compound, symmetry, system, theory, result
Al6Ir5Rh (010), #65, 19.0 Å thick, GGA-PBEsol, average DOS within approximately ±0.2 eV of the Fermi level 0.264 states/eV per atom
BaGa2Ir (11-20), #166, 4.3 Å thick, HSE, average DOS within approximately ±0.2 eV of the Fermi level 0.564 states/eV per atom
RhNi, I41/amd, "(100) surface, 3.6 Å film", r2SCAN+SOC, average DOS within approximately ±0.2 eV of the Fermi level 1.218 states/eV per atom; maximum local spin moment 1.040 μB; largest orbital moment magnitude on any atom 0.089 μB
Zr5Mo, P4/mmm, "(110) surface, 4.7 Å film", GGA-PBEsol, average DOS within approximately ±0.2 eV of the Fermi level 1.207 states/eV per atom